At the harmonic phonons in HSE06+D3 (as a correction to r²SCAN+rVV10's) level, rhombohedral In3Te4 (R-3m, rhombohedral) shows a HSE06 frequency of the softest zone-centre optic mode (negative when imaginary) of 29 cm-1, a maximum HSE06 phonon frequency at Γ (no NAC) of 163 cm-1, a HSE06-calculated lowest vibrational frequency among modes that double the unit cell (negative for an unstable mode) of 15 cm-1, a HSE06 most negative phonon frequency (0 if no imaginary modes) of 0 cm-1, an upper limit of the phonon spectrum calculated with HSE06 of 165 cm-1 and an average vibrational frequency calculated with the HSE06 hybrid functional of 99 cm-1.